Simulation summary

Task: estimate the DFT-r2SCAN result for substitutional carbon on the oxygen site next to an oxygen vacancy (C_O–V_O) in alpha-aluminium oxide (space group R-3c) (charge state 0).
Answer: average partial charge from Bader analysis of 2 aluminum atoms 1.7 Å away from the defect center 2.42 e, QTAIM charge of a single Al atom 2.2 Å away from the defect centre 2.44 e, QTAIM charge of a single O atom 2.4 Å away from the defect centre -1.68 e, QTAIM charge of a single Al atom 2.4 Å away from the defect centre 2.46 e, average partial charge from Bader analysis of 2 oxygen atoms 2.5 Å away from the defect center -1.70 e and QTAIM charge of a single O atom 2.7 Å away from the defect centre -1.69 e